Computed values

Pt3SrSi2 [P6_3/mmc, No. 194], Ir dopant on a Pt site (Ir_Pt) (7-fold site), on 1 of 18 sublattice sites
functional: HSE
remark: doubtful
electronic density of states near the Fermi level (within about 0.4 eV): 0.361 states/eV per atom

Ni2Pt5Co2Fe(110) slab [P4/mmm, No. 123], 3.8-Å-thick slab
functional: SevenNet-l3i5 (machine-learned potential)
surface formation energy: 1.5 J m-2

Zr2Cu2Ga3 [P21/m], neutral H interstitial, 28-atom cell
functional: r²SCAN
max. displacement of host atoms: 0.132 Å

Si4CGe3(11-20) slab [P3m1, No. 156], 3.7-Å-thick slab
functional: vdW-DF2
ionization energy: 5.3 eV

CaSi3 [I4/mmm, No. 139], Sc dopant on a Ca site (Sc_Ca) (17-fold site), on 1 of 16 sublattice sites
functional: r²SCAN
substitutional energy: 0.2 eV

CoZrHfSi2(100) slab [I-4m2, No. 119], 5.7-Å-thick slab
functional: GGA-PBEsol
magnetization M: 0.0 μB per atom

In8As7Sb [R3, No. 146], neutral As-on-In antisite (As_In) (site 1 of 4), relative to the pure elements, supercell of 32 atoms
functional: PET-OMAD-S+D3(BJ) (machine-learned potential)
E_form: 0.9 eV

Ag3Pt(311) slab [Pm-3m, No. 221], 6.0-Å-thick slab
functional: HSE
electronic density of states near the Fermi level (within about 0.2 eV): 0.240 states/eV per atom

Ni4Nb(001) slab [Imma, No. 74], 12.2-Å-thick slab
functional: GGA-PBEsol
electronic density of states near the Fermi level (within about 0.2 eV): 0.781 states/eV per atom

TiZr3O8(010) slab [Cmmm, No. 65], 10.2-Å-thick slab
functional: HSE
surface formation energy: 1.0 J m-2

ZrHf4Se10 [C2/m, No. 12], 2D form, 2-layer
functional: vdW-DF3-opt1
ionization energy: 5.7 eV

Al2Cu4Ti3 [P-3m1, No. 164]
functional: r²SCAN
electronic density of states near the Fermi level (within about 0.2 eV): 0.392 states/eV per atom
spin polarisation in the vicinity of the Fermi level: -5.21 %
maximum spin magnetic moment on a single atom: 0.803 μ_B

AlIrFeMn [R3m, No. 160], Pt dopant on a Fe site (Pt_Fe), on 1 of 8 sublattice sites
functional: mBEEF
electronic density of states near the Fermi level (within about 0.4 eV): 0.641 states/eV per atom
spin polarisation in the vicinity of the Fermi level: 11.34 %
total spin moment ms of the cell: 6.151 μ_B
maximum spin magnetic moment on a single atom: 3.521 μ_B

Ga3Pt2Mg4, (100) slab, slab thickness of about 14 Å, surface indexed in the ordered cell
functional: SCAN+rVV10
vacuum work function: 3.2 eV

HgCaBr2 [R-3m, No. 166]
functional: r²SCAN+SOC
me*: 0.54 m_0

InZn2Mg5 [Fmmm, No. 69]
functional: MS1
electronic density of states near the Fermi level (within about 0.4 eV): 0.384 states/eV per atom

L10 CuAu
functional: GGA-PBEsol
electronic density of states near the Fermi level (within about 0.4 eV): 0.294 states/eV per atom
Hill-averaged shear modulus GH: 38.66 GPa
isotropic Young's modulus in the Voigt–Reuss–Hill (VRH) scheme: 107.9 GPa
elastic tensor component C11: 211.8 GPa
elastic tensor component C12: 149.4 GPa
elastic tensor component C13: 163.0 GPa
experiment: CuAu (fcc, Fm-3m): Young's modulus 102.97 GPa (polycrystal)

Al3Cu2 [P-3m1, No. 164], Ir dopant on a Cu site (Ir_Cu), on 1 of 12 sublattice sites
functional: r²SCAN
electronic density of states near the Fermi level (within about 0.4 eV): 0.243 states/eV per atom

BeZn4S5 [R3m], (11-20) surface, 5.6 Å film
functional: GAM
ionization energy: 6.2 eV

Y8CP3S4 [R-3m, No. 166], Cl dopant on a S site (Cl_S) (site 1 of 2), on 1 of 8 sublattice sites
functional: vdW-DF3-opt1
electronic density of states near the Fermi level (within about 0.4 eV): 0.310 states/eV per atom

CoMnGe(11-20) slab [P6_3/mmc, No. 194], 6.0-Å-thick slab
functional: GGA-PBEsol
electronic density of states near the Fermi level (within about 0.2 eV): 0.936 states/eV per atom
maximum spin magnetic moment on a single atom: 2.777 μ_B

Sn7ZnIr4 [Amm2, No. 38], middle dopant pair
functional: HSE
electronic density of states near the Fermi level (within about 0.4 eV): 0.434 states/eV per atom

K2RbI3(010) slab [Immm, No. 71], 10.7-Å-thick slab
functional: r²SCAN+rVV10+SOC
remark: doubtful: it includes the strain energy of another functional's geometry
surface formation energy: 0.2 J m-2

Pt2LuSi2 [P4/nmm, No. 129], neutral Pt monovacancy (V_Pt) (5-fold site), 30-atom supercell
functional: HISS
electronic density of states near the Fermi level (within about 0.4 eV): 0.365 states/eV per atom

AlGaIn2S6 [C2/c, No. 15]
functional: r²SCAN+rVV10
calculated direct band gap: 1.648 eV

AgYLaCa(110) slab [P4mm, No. 99], 5.1-Å-thick slab
functional: optB88-vdW
remark: doubtful: it includes the strain energy of another functional's geometry
surface formation energy: 0.8 J m-2

ZrZn2F8(001) slab [C2/m, No. 12], 4.3-Å-thick slab
functional: HSE
average nearest-neighbor distance ⟨dNN⟩: 1.984 Å
slab thickness between the outermost nuclei: 2.390 Å
smallest interatomic separation: 1.953 Å

TcP3(010) slab [Pnma, No. 62], 7.7-Å-thick slab
functional: HISS
remark: doubtful: it includes the strain energy of another functional's geometry
surface formation energy: 1.9 J m-2

Nb2MoZn [P4/mmm]
functional: r²SCAN
a-axis length: 3.281 Å
c lattice constant: 6.093 Å

Li2CuAs [P-3m1]
functional: GGA-PBEsol
a-axis length: 4.123 Å
c lattice constant: 7.891 Å

K2CaSn2S4 [C2/m], (100) surface, 6.5 Å film
functional: GGA-PBEsol
surface formation energy: 0.3 J m-2

CuRb4Si2O7 [P-1, No. 2], neutral O monovacancy (V_O) (site 4 of 4), relative to the pure elements, supercell of 28 atoms
functional: MACE-MPA-0+D3(BJ) (machine-learned potential)
E_form: 4.9 eV